{"compound": "SnC8Si", "space_group": "Cm", "method": "GFN1-xTB (tight binding)", "electronic DOS in a window of about ±0.2 eV centered on the Fermi energy [states/eV per atom]": 0.119, "VRH shear modulus G [GPa]": 193.0, "Young's modulus E in the Hill approximation [GPa]": 483.0}
{"compound": "Ga2Te3", "system": "2D sheet, lattice fixed to that of In2Te3", "method": "DFT (PBEsol)", "electronic DOS in a window of about ±0.2 eV centered on the Fermi energy [states/eV per atom]": 0.728}
{"compound": "SnSi2Ge3", "space_group": "P3m1", "system": "+1% [0001] uniaxial strain", "method": "optB88-vdW", "electronic DOS in a window of about ±0.2 eV centered on the Fermi energy [states/eV per atom]": 0.037}
{"compound": "RuNiGeSi", "space_group": "P21/m", "system": "+3% biaxial strain in the (010) plane", "method": "DFT (PBE)", "electronic DOS in a window of about ±0.2 eV centered on the Fermi energy [states/eV per atom]": 0.413, "strain energy Es [meV per atom]": 21.86, "mean in-plane normal stress in the tension-positive convention [GPa]": 8.328}
{"compound": "AgCoRu2", "space_group": "Pmmm", "method": "DFT (PBEsol)", "electronic DOS in a window of about ±0.2 eV centered on the Fermi energy [states/eV per atom]": 1.409, "spin polarization near EF [%]": -11.12, "highest spin magnetic moment among all atomic sites [μB]": 0.933}
{"compound": "Rb2AgMnF6", "space_group": "Fm-3m", "system": "-1.6% uniaxial strain along [111]", "method": "vdW-DF-cx", "electronic DOS in a window of about ±0.2 eV centered on the Fermi energy [states/eV per atom]": 0.218, "spin polarization near EF [%]": 100, "highest spin magnetic moment among all atomic sites [μB]": 3.663}
{"compound": "Cu2Ag4GaSi", "space_group": "R-3m", "method": "DFT (PBEsol)", "electronic DOS in a window of about ±0.2 eV centered on the Fermi energy [states/eV per atom]": 0.283}
{"compound": "Ta2NbC3", "space_group": "Immm", "system": "+1.8% shear strain between [100] and [010]", "method": "DFT-LDA", "electronic DOS in a window of about ±0.2 eV centered on the Fermi energy [states/eV per atom]": 0.306, "strain energy Es [meV per atom]": 1.948, "shear stress component [GPa]": 3.275}